Relaxed structures from a DFT study of an O vacancy near the interface of monoclinic HfO2(001) on amorphous SiO2

They can include metastable forms and reference structures, such as a clean host or a free molecule. Learned potentials proposed many of the starting structures, and made any amorphous part.

A reaction's end (H2Hf50O177Si39, charge +2), relaxed in r2SCAN:
268
Lattice="11.4649 0 0 0.1224 11.5557 0 0 0 26.6217" pbc="T T T"
O 10.551 1.759 0.012
O 0.937 6.609 0.027
O 2.79 8.374 0.046
O 7.872 8.854 0.119
O 6.099 3.967 0.215
O 9.635 5.299 0.543
O 0.548 9.246 0.46
O 7.43 0.304 0.605
O 5.511 6.918 0.703
Hf 5.702 11.418 0.74
H 2.669 2.473 0.793
Hf 3.614 6.663 0.919
Hf 9.94 9.029 0.957
Hf 0.745 2.374 1.122
Hf 7.689 4.489 1.153
Hf 9.142 0.812 1.367
Hf 4.706 3.137 1.375
Hf 2.403 9.929 1.375
Hf 0.085 5.602 1.566
O 1.377 0.406 1.657
O 8.366 2.734 1.742
Hf 6.837 7.94 1.675
O 3.647 4.84 1.772
O 5.878 9.694 1.868
H 2.285 0.622 1.956
O 10.614 7.372 1.969
O 10.184 10.712 2.337
O 5.538 1.459 2.351
O 7.755 6.149 2.437
O 3.868 11.08 2.429
O 0.897 3.81 2.483
O 3.345 8.376 2.478
O 10.886 1.721 2.65
O 1.729 6.301 2.708
O 8.611 8.686 2.693
O 6.307 4.024 2.761
O 1.281 9.751 3.133
O 8.183 0.577 3.24
O 3.555 2.832 3.236
O 10.352 5.14 3.25
O 5.883 7.579 3.479
Hf 7.169 2.317 3.663
Hf 2.634 4.629 3.677
Hf 9.5 6.981 3.708
Hf 4.851 9.344 3.675
Hf 0.329 11.541 3.654
Hf 4.016 1.046 4.016
Hf 10.871 3.356 4.139
Hf 1.783 7.941 4.081
Hf 8.667 10.313 4.08
Hf 6.339 5.672 4.167
O 1.966 0.749 4.317
O 4.338 5.38 4.44
O 6.662 10.042 4.405
O 8.884 3.029 4.473
O 11.25 7.572 4.513
O 5.903 1.321 5
O 1.332 3.624 5.046
O 10.569 10.561 4.996
O 8.242 5.935 5.096
O 3.656 8.252 5.091
O 4.366 10.736 5.22
O 11.178 1.455 5.281
O 6.628 3.784 5.34
O 2.071 6.083 5.347
O 8.974 8.397 5.343
O 1.371 9.003 5.836
O 3.621 2.015 5.865
O 10.523 4.36 5.936
O 8.294 11.29 5.896
O 5.971 6.584 6.024
Hf 1.613 1.735 6.256
Hf 8.5 4.056 6.341
Hf 3.94 6.354 6.35
Hf 10.871 8.611 6.326
Hf 6.289 10.961 6.264
Hf 9.918 0.421 6.702
Hf 5.34 2.751 6.704
Hf 3.115 9.651 6.703
Hf 0.795 5.06 6.77
Hf 7.717 7.346 6.781
O 2.152 11.444 6.985
O 8.989 2.236 7.103
O 4.38 4.53 7.098
O 6.731 9.126 7.055
O 11.341 6.855 7.195
O 6.229 1.039 7.62
O 10.895 10.271 7.598
O 1.675 3.338 7.664
O 8.596 5.644 7.747
O 4.019 7.956 7.715
O 0.116 1.286 7.91
O 4.785 10.524 7.858
O 7.031 3.622 7.965
O 2.462 5.911 7.998
O 9.371 8.184 8.008
O 2.011 9.288 8.445
O 8.847 0.081 8.492
O 4.301 2.434 8.507
O 11.183 4.707 8.591
O 6.687 7.036 8.654
Hf 7.93 1.875 8.898
Hf 5.678 8.807 8.912
Hf 1.104 11.11 8.852
Hf 3.342 4.21 8.961
Hf 10.246 6.51 9.063
Hf 4.716 0.594 9.259
Hf 9.394 9.826 9.344
Hf 0.173 2.891 9.359
Hf 7.121 5.207 9.435
Hf 2.507 7.552 9.435
O 2.719 0.253 9.623
O 7.402 9.531 9.696
O 5.115 4.892 9.837
O 9.652 2.441 9.85
O 0.545 7.096 9.892
O 6.607 0.843 10.222
O 11.277 10.131 10.166
O 2.041 3.178 10.269
O 8.993 5.37 10.38
O 4.45 7.737 10.353
O 0.477 0.991 10.518
O 7.351 3.296 10.518
O 5.144 10.237 10.466
O 2.85 5.604 10.611
O 9.706 7.912 10.715
O 4.331 1.614 11.038
O 2.126 8.834 11.066
O 8.984 10.952 11.109
O 11.271 3.865 11.243
Hf 2.328 1.211 11.509
O 6.74 6.118 11.513
Hf 9.234 3.633 11.597
Hf 4.728 5.915 11.622
Hf 7.072 10.462 11.58
Hf 0.129 8.24 11.697
Hf 6.143 2.195 11.778
Hf 10.77 11.537 11.815
Hf 3.872 9.462 11.869
Hf 1.566 4.596 12.029
O 3.025 11.131 12.307
Hf 8.432 7.044 12.416
O 7.542 8.769 12.363
O 5.021 3.855 12.469
O 1.484 6.866 12.543
O 11.018 9.829 12.676
O 9.652 1.654 12.774
O 2.556 2.89 12.825
O 7.223 0.663 12.851
O 7.622 3.068 13.033
O 4.02 7.707 12.974
O 0.716 0.661 13.129
O 9.37 4.937 13.117
O 5.458 10.508 13.052
O 10.51 7.068 13.172
O 3.305 5.388 13.264
Si 4.01 3.104 13.534
O 4.793 1.594 13.58
Si 8.263 1.697 13.63
Si 2.729 6.882 13.578
O 0.493 4.778 13.655
Si 10.612 5.587 13.967
Si 5.038 0.043 14.219
O 1.601 9.828 14.253
O 8.14 6.993 14.401
Si 0.843 11.3 14.456
O 2.291 7.403 15.049
O 10.786 11.041 15.013
O 3.902 3.505 15.052
O 3.923 11.047 15.058
O 8.213 1.66 15.252
O 6.149 0.223 15.365
Si 1.602 8.799 15.523
O 10.472 5.417 15.583
O 1.524 0.408 15.723
O 8.937 9.185 15.68
Si 8.264 7.693 15.837
O 11.515 8.665 15.946
Si 10.369 9.832 16.025
Si 6.903 1.36 16.216
Si 2.912 11.114 16.302
O 6.008 2.711 16.428
Si 4.617 3.562 16.488
O 6.795 7.767 16.492
O 2.454 9.587 16.672
O 4.769 5.136 16.802
O 9.108 6.942 17.03
Si 10.326 5.893 17.129
O 3.547 2.94 17.52
O 10.381 10.466 17.505
O 3.439 0.289 17.581
O 0.228 6.614 17.629
O 7.231 0.739 17.674
O 4.597 7.665 17.745
Si 6.12 8.248 17.863
O 6.388 9.834 17.916
Si 4.226 6.098 17.992
O 2.651 5.943 18.243
O 10.07 4.755 18.315
Si 3.152 1.662 18.399
Si 7.103 11.047 18.703
O 1.598 1.672 18.82
Si 1.25 6.426 18.858
Si 10.151 10.666 19.074
O 5.022 5.575 19.301
O 6.671 7.631 19.282
O 8.554 10.699 19.357
O 10.794 0.444 19.577
O 4.1 1.711 19.698
O 1.468 7.813 19.669
Si 10.727 4.463 19.803
Si 0.451 1.534 19.947
O 0.617 5.353 19.89
O 10.864 9.453 19.897
O 6.043 11.35 19.887
O 11.144 2.927 20.072
Si 6.145 6.363 20.141
O 7.371 5.382 20.474
Si 0.822 9.008 20.498
O 1.923 10.211 20.607
Si 4.962 0.789 20.692
O 9.772 4.82 21.075
O 1.242 1.07 21.352
O 3.805 0.03 21.607
O 5.979 1.667 21.562
O 5.421 6.73 21.566
Si 2.339 11.365 21.64
Si 8.307 4.966 21.721
O 5.177 4.082 22.049
O 0.616 8.646 22.075
O 7.72 3.576 22.387
Si 6.225 2.934 22.514
Si 4.974 5.586 22.619
O 8.23 6.153 22.862
O 3.472 5.7 23.139
O 1.919 10.739 23.303
Si 0.728 9.384 23.471
O 5.864 2.362 24.006
O 5.9 5.682 23.953
O 10.828 10.024 23.955
Si 7.252 6.517 24.119
O 3.468 1.046 24.204
O 1.483 4.727 24.224
O 9.734 0.776 24.303
O 10.952 3.048 24.328
O 6.897 8.071 24.358
O 8.206 10.244 24.436
Si 3.035 4.989 24.53
O 1.284 8.379 24.567
O 10.52 5.531 24.71
Si 2.288 0.133 24.798
Si 9.658 10.791 24.778
Si 4.507 2.153 24.854
O 3.705 3.544 24.883
Si 10.881 1.622 25.019
Si 0.14 4.381 24.969
O 0.923 0.982 25.058
Si 7.156 9.361 25.31
O 7.995 6 25.492
O 5.868 10.225 25.737
O 3.361 5.915 25.771
Si 9.586 6.236 25.809
O 10.025 7.762 25.956
O 2.803 10.896 26.107
Si 1.261 8.089 26.15
O 4.791 1.622 26.386
O 9.891 10.768 26.384
O 0.463 4.045 26.567

A reaction's end (H2Hf50O177Si39, charge +2), relaxed in r2SCAN:
268
Lattice="11.4649 0 0 0.1224 11.5557 0 0 0 26.6217" pbc="T T T"
H 4.106 1.375 0.009
O 10.56 1.778 0.039
O 0.578 4.088 0.031
O 2.86 8.736 0.059
O 7.932 8.799 0.117
O 1.201 6.797 0.206
O 6.287 4.134 0.268
O 9.7 5.298 0.546
O 0.56 9.367 0.493
O 7.358 0.311 0.611
O 5.427 7.045 0.751
Hf 3.51 6.837 0.922
Hf 9.985 9.015 0.945
Hf 5.673 11.26 0.868
Hf 7.894 4.488 1.233
Hf 0.666 2.276 1.273
Hf 9.093 0.749 1.35
Hf 4.948 3.394 1.547
Hf 2.388 10.133 1.546
Hf 0.161 5.635 1.576
O 1.274 0.428 1.734
O 3.65 4.927 1.704
Hf 6.872 7.886 1.682
O 8.379 2.675 1.789
O 10.66 7.38 1.992
O 6.012 9.681 1.97
O 5.516 1.504 2.34
O 10.16 10.701 2.347
O 0.908 3.808 2.539
O 7.794 6.145 2.461
O 3.306 8.406 2.536
O 3.995 10.995 2.608
O 10.787 1.766 2.709
O 8.646 8.663 2.721
O 6.393 4.031 2.844
O 1.738 6.288 2.796
O 3.469 2.827 3.08
O 8.145 0.527 3.237
O 10.349 5.14 3.222
O 1.279 9.785 3.238
O 5.906 7.553 3.497
Hf 0.216 0.031 3.661
Hf 7.213 2.26 3.72
Hf 2.624 4.631 3.709
Hf 9.534 6.993 3.733
Hf 4.877 9.334 3.757
Hf 3.992 1.077 3.998
Hf 1.805 7.953 4.136
Hf 8.689 10.285 4.109
Hf 10.874 3.396 4.189
Hf 6.357 5.7 4.24
O 1.971 0.764 4.373
O 8.892 3.028 4.515
O 4.356 5.328 4.467
O 6.683 10.002 4.478
O 11.271 7.573 4.552
O 5.885 1.318 5.001
O 10.576 10.578 5.016
O 1.338 3.658 5.084
O 8.26 5.951 5.128
O 3.684 8.249 5.141
O 11.193 1.485 5.309
O 4.385 10.743 5.286
O 6.644 3.783 5.394
O 2.096 6.097 5.394
O 8.995 8.407 5.375
O 3.62 2.102 5.82
O 1.394 9.002 5.889
O 8.299 11.329 5.898
O 10.523 4.405 5.957
O 5.978 6.601 6.061
Hf 1.625 1.743 6.286
Hf 6.3 10.964 6.303
Hf 8.501 4.064 6.389
Hf 3.944 6.357 6.399
Hf 10.888 8.625 6.362
Hf 9.926 0.43 6.721
Hf 5.338 2.761 6.726
Hf 0.804 5.077 6.813
Hf 7.736 7.362 6.823
Hf 3.135 9.665 6.751
O 2.188 11.468 7.029
O 9.006 2.25 7.135
O 4.403 4.544 7.145
O 6.749 9.137 7.102
O 11.356 6.872 7.236
O 6.229 1.054 7.638
O 10.908 10.285 7.621
O 1.677 3.35 7.691
O 8.601 5.655 7.778
O 4.026 7.957 7.755
O 0.126 1.292 7.932
O 4.801 10.522 7.908
O 7.038 3.626 8.002
O 2.47 5.915 8.034
O 9.379 8.195 8.033
O 8.842 0.081 8.501
O 4.275 2.422 8.508
O 2.022 9.302 8.486
O 11.183 4.714 8.616
O 6.692 7.041 8.683
Hf 7.932 1.877 8.924
Hf 1.109 11.122 8.884
Hf 3.346 4.212 8.996
Hf 5.685 8.812 8.958
Hf 10.25 6.52 9.098
Hf 4.716 0.601 9.293
Hf 0.179 2.896 9.384
Hf 9.396 9.836 9.373
Hf 7.118 5.213 9.47
Hf 2.511 7.564 9.477
O 2.725 0.248 9.665
O 7.409 9.537 9.728
O 9.658 2.435 9.867
O 5.113 4.882 9.868
O 0.552 7.095 9.929
O 6.606 0.848 10.245
O 11.28 10.143 10.19
O 2.045 3.182 10.294
O 8.994 5.378 10.403
O 4.453 7.74 10.387
O 0.481 0.999 10.539
O 7.357 3.295 10.543
O 5.151 10.24 10.508
O 2.852 5.61 10.642
O 9.713 7.924 10.725
O 4.332 1.632 11.057
O 2.13 8.842 11.103
O 8.985 10.966 11.128
O 11.274 3.864 11.261
Hf 2.329 1.216 11.541
O 6.733 6.112 11.514
Hf 9.236 3.62 11.614
Hf 7.077 10.465 11.616
Hf 4.721 5.915 11.655
Hf 0.129 8.245 11.73
Hf 6.145 2.198 11.808
Hf 10.771 11.545 11.838
Hf 3.878 9.47 11.912
Hf 1.565 4.601 12.057
O 3.044 11.146 12.345
Hf 8.422 7.029 12.41
O 7.543 8.764 12.373
O 5.022 3.86 12.494
O 1.48 6.876 12.58
O 11.012 9.836 12.697
O 9.655 1.664 12.795
O 2.555 2.896 12.847
O 7.231 0.67 12.875
O 4.025 7.705 13.001
O 0.722 0.663 13.138
O 7.622 3.073 13.056
O 9.367 4.939 13.099
O 5.471 10.511 13.088
O 10.493 7.073 13.189
O 3.3 5.394 13.287
O 4.789 1.595 13.601
Si 4.011 3.105 13.557
Si 2.73 6.889 13.61
Si 8.267 1.706 13.659
O 0.484 4.785 13.673
Si 10.593 5.584 13.968
Si 5.042 0.047 14.253
O 1.61 9.829 14.263
O 8.066 6.923 14.369
Si 0.853 11.303 14.469
O 10.796 11.047 15.023
O 3.897 3.524 15.066
O 2.304 7.414 15.079
O 3.935 11.036 15.091
O 8.221 1.677 15.278
O 6.157 0.251 15.387
Si 1.605 8.809 15.544
O 8.953 9.134 15.489
O 10.394 5.383 15.562
O 1.537 0.425 15.718
Si 8.226 7.692 15.768
O 11.515 8.662 15.943
Si 10.337 9.798 15.969
Si 6.903 1.394 16.24
Si 2.911 11.13 16.325
O 6.013 2.75 16.422
O 6.767 7.885 16.414
Si 4.62 3.595 16.498
O 2.438 9.608 16.695
O 4.792 5.169 16.796
O 9.054 6.955 16.98
Si 10.252 5.879 17.099
O 3.547 2.981 17.525
O 10.182 10.362 17.458
O 3.425 0.331 17.589
O 0.179 6.557 17.571
O 7.206 0.793 17.706
O 4.576 7.711 17.682
Si 6.084 8.329 17.793
O 6.294 9.919 17.888
Si 4.212 6.148 17.957
O 2.636 5.965 18.168
O 9.972 4.744 18.271
Si 3.081 1.71 18.384
O 1.501 1.731 18.692
Si 7.026 11.098 18.72
Si 1.209 6.354 18.794
Si 10.047 10.595 19.035
O 6.686 7.701 19.183
O 5 5.672 19.29
O 10.743 0.371 19.424
O 8.459 10.696 19.377
O 1.343 7.708 19.649
O 3.969 1.758 19.72
Si 10.681 4.396 19.723
Si 0.369 1.482 19.827
O 0.628 5.191 19.759
O 10.733 9.367 19.847
O 5.959 11.425 19.888
O 10.987 2.838 19.979
Si 6.172 6.454 20.068
O 7.398 5.466 20.381
O 1.787 10.136 20.42
Si 0.699 8.923 20.46
Si 4.804 0.794 20.697
O 9.782 4.827 21.016
O 1.166 1.017 21.191
O 5.51 6.854 21.512
Si 2.176 11.244 21.542
O 3.782 11.534 21.544
O 5.78 1.703 21.607
Si 8.311 5.003 21.627
O 5.133 4.209 21.977
O 0.469 8.523 22.028
O 7.675 3.602 22.232
Si 6.164 3.03 22.404
Si 4.996 5.727 22.544
O 8.261 6.15 22.809
O 3.49 5.944 23.035
O 1.705 10.613 22.989
Si 0.674 9.387 23.37
O 5.92 5.75 23.888
O 10.709 9.917 23.914
O 5.876 2.572 23.972
Si 7.301 6.54 24.07
O 9.809 0.781 24.319
O 1.517 5.002 24.299
O 6.969 8.096 24.33
O 3.389 1.387 24.406
O 11.46 2.864 24.412
Si 3.067 5.355 24.477
O 8.139 10.344 24.485
O 1.259 8.464 24.574
O 10.503 5.296 24.739
Si 4.51 2.536 24.775
Si 9.649 10.782 24.75
O 3.783 3.93 24.85
Si 0.292 4.333 25.037
Si 11.01 1.491 25.086
O 0.878 0.509 25.215
Si 7.175 9.351 25.335
O 8.055 6.022 25.436
Si 2.406 0.833 25.57
O 3.445 6.321 25.662
Si 9.641 6.181 25.766
O 5.86 10.133 25.845
O 10.155 7.675 25.974
Si 1.356 8.281 26.162
H 2.209 2.104 26.438
O 4.793 2.054 26.41
O 9.859 10.769 26.378
O 3.387 11.472 26.6

A reaction's end (H2Hf50O177Si39, charge +2), relaxed in r2SCAN:
268
Lattice="11.4649 0 0 0.1224 11.5557 0 0 0 26.6217" pbc="T T T"
O 0.535 4.072 0.039
O 10.564 1.765 0.052
O 2.847 8.651 0.087
O 7.887 8.825 0.108
O 1.137 6.765 0.182
O 6.346 4.15 0.264
O 9.702 5.348 0.496
O 0.568 9.349 0.517
O 7.398 0.312 0.62
H 2.511 0.38 0.767
O 5.404 7.03 0.767
Hf 5.674 11.421 0.788
Hf 3.501 6.755 0.93
Hf 9.962 9.039 0.965
Hf 0.672 2.3 1.262
Hf 7.922 4.508 1.258
Hf 9.118 0.768 1.374
Hf 4.976 3.301 1.446
Hf 0.137 5.635 1.583
Hf 2.353 9.963 1.621
O 1.377 0.458 1.704
O 3.664 4.844 1.671
Hf 6.824 7.952 1.672
O 8.414 2.689 1.805
O 5.931 9.73 1.922
O 10.651 7.39 2.003
O 5.566 1.485 2.401
O 10.189 10.714 2.363
O 0.887 3.814 2.541
O 7.774 6.18 2.459
O 3.287 8.362 2.576
O 3.92 11.003 2.591
O 10.828 1.744 2.707
O 8.626 8.69 2.712
O 6.388 4.017 2.825
O 1.764 6.256 2.771
O 3.456 2.774 3.03
O 10.305 5.129 3.199
O 8.175 0.544 3.259
O 1.232 9.741 3.265
O 5.896 7.578 3.503
Hf 0.212 0.025 3.688
Hf 7.201 2.272 3.732
Hf 2.653 4.579 3.671
Hf 9.511 7 3.725
Hf 4.881 9.358 3.741
Hf 3.993 1.062 3.999
Hf 8.687 10.298 4.115
Hf 10.872 3.399 4.19
Hf 6.351 5.7 4.207
Hf 1.804 7.893 4.182
O 1.968 0.742 4.385
O 4.352 5.326 4.447
O 8.899 3.026 4.524
O 6.681 10.026 4.462
O 11.262 7.532 4.568
O 5.887 1.317 5.029
O 10.582 10.581 5.03
O 1.344 3.651 5.071
O 8.252 5.947 5.118
O 3.686 8.252 5.152
O 11.191 1.484 5.311
O 4.384 10.747 5.282
O 6.643 3.783 5.386
O 2.099 6.092 5.395
O 8.989 8.408 5.367
O 3.616 2.112 5.805
O 10.527 4.411 5.949
O 1.387 8.984 5.901
O 8.301 11.315 5.915
O 5.977 6.588 6.048
Hf 1.627 1.74 6.286
Hf 6.298 10.966 6.306
Hf 8.5 4.063 6.385
Hf 3.953 6.353 6.396
Hf 10.879 8.613 6.367
Hf 9.927 0.429 6.734
Hf 5.34 2.755 6.724
Hf 0.809 5.072 6.813
Hf 7.727 7.355 6.815
Hf 3.135 9.658 6.752
O 2.189 11.463 7.028
O 9.008 2.25 7.138
O 4.404 4.539 7.14
O 6.741 9.128 7.09
O 11.362 6.868 7.245
O 6.232 1.048 7.647
O 10.907 10.276 7.628
O 1.677 3.346 7.688
O 8.602 5.652 7.773
O 4.028 7.949 7.757
O 0.128 1.286 7.933
O 4.801 10.518 7.906
O 7.037 3.622 7.998
O 2.473 5.908 8.035
O 9.377 8.189 8.027
O 8.849 0.082 8.511
O 4.27 2.413 8.499
O 2.029 9.298 8.489
O 11.182 4.707 8.612
O 6.691 7.035 8.676
Hf 7.934 1.876 8.927
Hf 1.113 11.116 8.886
Hf 3.35 4.207 8.994
Hf 5.687 8.807 8.956
Hf 10.253 6.515 9.097
Hf 4.719 0.597 9.295
Hf 0.18 2.892 9.385
Hf 9.402 9.828 9.376
Hf 7.12 5.209 9.469
Hf 2.516 7.557 9.478
O 2.728 0.246 9.664
O 7.411 9.536 9.721
O 9.66 2.433 9.869
O 5.116 4.875 9.867
O 0.556 7.086 9.931
O 6.61 0.844 10.249
O 11.287 10.137 10.193
O 2.047 3.18 10.291
O 8.997 5.374 10.401
O 4.459 7.736 10.387
O 0.483 0.995 10.54
O 7.359 3.293 10.543
O 5.154 10.236 10.506
O 2.858 5.607 10.644
O 9.716 7.923 10.72
O 4.334 1.634 11.053
O 2.136 8.835 11.104
O 8.991 10.956 11.131
O 11.277 3.862 11.26
Hf 2.332 1.213 11.541
O 6.737 6.107 11.513
Hf 9.239 3.617 11.616
Hf 7.08 10.462 11.614
Hf 4.726 5.91 11.658
Hf 0.135 8.239 11.729
Hf 6.149 2.194 11.811
Hf 10.777 11.539 11.842
Hf 3.884 9.464 11.912
Hf 1.57 4.597 12.056
O 3.049 11.141 12.339
Hf 8.425 7.026 12.413
O 7.542 8.758 12.368
O 5.027 3.857 12.5
O 1.486 6.872 12.584
O 11.02 9.828 12.698
O 9.66 1.659 12.794
O 2.56 2.892 12.845
O 7.236 0.664 12.875
O 4.032 7.696 12.999
O 0.73 0.66 13.139
O 7.628 3.067 13.057
O 9.37 4.936 13.103
O 5.473 10.506 13.089
O 10.497 7.068 13.181
O 3.304 5.386 13.292
O 4.796 1.591 13.596
Si 4.013 3.1 13.56
Si 2.737 6.883 13.613
Si 8.273 1.699 13.659
O 0.487 4.778 13.669
Si 10.6 5.582 13.966
Si 5.046 0.045 14.254
O 1.621 9.832 14.265
O 8.073 6.928 14.371
Si 0.859 11.303 14.473
O 10.8 11.042 15.018
O 3.893 3.499 15.073
O 2.317 7.416 15.081
O 3.936 11.046 15.093
O 8.23 1.668 15.278
O 6.163 0.246 15.386
Si 1.616 8.811 15.545
O 8.959 9.129 15.512
O 10.416 5.395 15.562
O 1.537 0.426 15.726
Si 8.228 7.685 15.778
O 11.524 8.659 15.937
Si 10.348 9.796 15.973
Si 6.911 1.386 16.241
Si 2.916 11.137 16.333
O 6.025 2.746 16.419
O 6.77 7.868 16.424
Si 4.631 3.589 16.499
O 2.445 9.612 16.699
O 4.794 5.17 16.773
O 9.048 6.936 16.987
Si 10.26 5.877 17.102
O 3.574 2.983 17.546
O 10.216 10.372 17.458
O 3.438 0.334 17.596
O 0.165 6.585 17.594
O 7.216 0.78 17.704
O 4.576 7.706 17.678
Si 6.088 8.311 17.806
Si 4.205 6.142 17.936
O 6.321 9.898 17.9
O 2.625 5.972 18.128
O 9.999 4.72 18.255
Si 3.116 1.709 18.407
O 1.538 1.737 18.724
Si 7.05 11.085 18.724
Si 1.216 6.359 18.794
Si 10.077 10.596 19.037
O 6.664 7.67 19.202
O 4.971 5.644 19.273
O 10.776 0.368 19.436
O 8.489 10.694 19.375
O 4.02 1.753 19.734
Si 10.701 4.389 19.714
O 0.65 5.181 19.749
O 1.371 7.698 19.671
Si 0.397 1.481 19.848
O 10.762 9.363 19.84
O 5.986 11.407 19.894
O 11.008 2.835 19.997
Si 6.144 6.407 20.066
O 7.37 5.411 20.355
O 1.812 10.133 20.433
Si 0.723 8.922 20.469
Si 4.847 0.782 20.717
O 9.789 4.849 20.984
O 1.189 1.011 21.214
O 5.474 6.781 21.515
O 5.842 1.656 21.64
Si 8.315 4.999 21.596
Si 2.208 11.24 21.554
O 3.812 11.526 21.55
O 5.191 4.132 22.026
O 0.479 8.537 22.038
O 7.736 3.591 22.235
Si 6.245 2.973 22.451
Si 5.018 5.649 22.572
O 8.249 6.193 22.733
O 1.749 10.608 23.008
O 3.517 5.787 23.101
Si 0.697 9.399 23.378
O 5.961 5.745 23.897
O 10.747 9.958 23.928
O 6.035 2.505 24.02
Si 7.32 6.58 24.018
O 9.753 0.786 24.334
O 1.66 4.629 24.33
O 6.929 8.122 24.314
O 3.543 1.381 24.382
O 11.104 3.018 24.406
Si 3.159 5.161 24.547
O 8.158 10.329 24.479
O 1.265 8.465 24.582
O 10.713 5.55 24.737
Si 9.658 10.782 24.766
Si 4.73 2.427 24.934
O 4.012 3.853 25.03
Si 0.279 4.361 25.042
O 0.896 0.777 25.056
Si 10.916 1.584 25.058
O 8.134 6.072 25.342
Si 7.147 9.38 25.318
Si 2.427 1.012 25.457
O 3.384 6.224 25.69
Si 9.688 6.274 25.741
O 5.85 10.219 25.802
O 10.143 7.782 25.98
Si 1.332 8.25 26.164
H 2.285 2.212 26.408
O 9.874 10.772 26.393
O 4.943 1.866 26.474
O 3.127 11.481 26.588
